Simulation summary

r²SCAN gives P_Se in tetragonal ordered Mg0.5Cd0.5Se [P-4m2, No. 115] (1 in 16) a substitution energy E_sub of 2.85 eV. r²SCAN+D4 predicts that In_Cd (site 1 of 3) in monoclinic ordered Cd0.375Hg0.625Se [Pm, No. 6] (1 in 6) has a substitution energy E_sub of 0.41 eV.